charge-compensated Gd-doped tetragonal Hf₀.₅Zr₀.₅O₂ (P42/nmc) with Gd on 12.5% of cation sites and vacancies on 3.12% of O sites, clamped to the polar phase's (001) plane at -2% biaxial strain, in its own lowest orientation, one quasi-random Hf14Zr14Gd4O62 cell by HSE06 on r2SCAN+rVV10 geometries (remark: the same calculation in r2SCAN+rVV10 missed its lab check; the tetragonal cell is distorted, and is tetragonal only on average; nearer to cubic than to tetragonal) -> energy relative to the polar Pca21 film -31.9 meV per formula unit
polar orthorhombic HfO₂ (space group 29) with cation-site La at 6.25% and compensating O vacancies on 1.56% of the O sublattice, clamped to the polar phase's (001) plane at +3% biaxial strain, in its own lowest orientation, one quasi-random Hf30La2O63 cell by r2SCAN+rVV10 (remark: not checked against measurements) -> energy relative to the polar Pca21 film -27.1 meV per formula unit
antipolar orthorhombic (Pbca) HfO₂ doped with 12.5 cat.% Gd, charge-compensated by oxygen vacancies on 3.12% of the O sites, clamped to the polar phase's (001) plane at +2% biaxial strain, in its own lowest orientation, one quasi-random Hf28Gd4O62 cell by DFT-PBEsol (remark: not checked against measurements) -> energy relative to the polar Pca21 film -15.9 meV per formula unit